DFT results

InAl<sub>7</sub>N<sub>5</sub>AsP<sub>2</sub> in Pm, #6, +1% strain applied along the [010] axis | r2SCAN+D3(BJ)+SOC | strain energy 0.656 meV atom⁻¹ | longitudinal stress in uniaxial tension (+) or compression (−) 1.669 GPa